r2SCAN meta-GGA predicts that ScTiTaO$_6$ (P4$_2$nm, #102) has a distance to the next valence band of 0.24 eV.
r2SCAN meta-GGA gives Au2AgSb (Pmmm) a bulk modulus of 98 GPa.
r2SCAN meta-GGA predicts that Th$_3$CmO$_8$ (R$\bar{3}$m, #166) has an electrons per atom (filled shells, Th 6d) of 1.3, a band centre from the Fermi level (filled shells, Th 6d) of -3.17 eV, an electrons per atom (filled shells, Th 5f) of 0.6, a band centre from the Fermi level (filled shells, Th 5f) of -1.85 eV, an electrons per atom (filled shells, Cm 6d) of 1.2 and a band centre from the Fermi level (filled shells, Cm 6d) of -3.09 eV.
r2SCAN meta-GGA gives Ca2Pd3Ag (P63/mmc) an electrons per atom (filled shells, Pd 4d) of 9.6, a band centre from the Fermi level (filled shells, Pd 4d) of -2.68 eV, an electrons per atom (filled shells, Ag 4d) of 9.9 and a band centre from the Fermi level (filled shells, Ag 4d) of -5.09 eV.
r²SCAN+rVV10 shifted to the HSE06 gap gives Cs$_2$BaNp$_2$S$_7$ (I4/mmm, #139) a refractive index at 589 nm (across c) of 2.35 and a refractive index at 589 nm (along c) of 2.98.
r2SCAN meta-GGA predicts that Mg$_5$Al (P1, #1) has a states at the Fermi level per eV per atom of its element (Al 3p) of 0.42.
r2SCAN meta-GGA predicts that Pd$_9$Pt$_2$Bi (P4/mmm, #123) has a site moments (Pt) of 0.38 μB.
r²SCAN+U predicts that V2OF5 (Pc) has an effective density of valence states at 300 K of 5.9e+20 per cm³, a distance to the next valence band of its spin of 0.00 eV and a distance to the valence top of the other spin of 2.78 eV.